First-principles data

CrCl2 in #58
functional: r²SCANh
r2SCANh band gap: 2.68 eV
offset of the lowest direct bandgap above the fundamental bandgap with the r2SCANh hybrid functional: 0.03 eV

CrSeS in #12
functional: r²SCANh
r2SCANh band gap: 0.99 eV
offset of the lowest direct bandgap above the fundamental bandgap with the r2SCANh hybrid functional: 0.00 eV